DFT results

CuBe<sub>3</sub>AlO<sub>5</sub> (P3m1, no. 156) by r2SCAN+U -> G 116 GPa, Young's modulus 293 GPa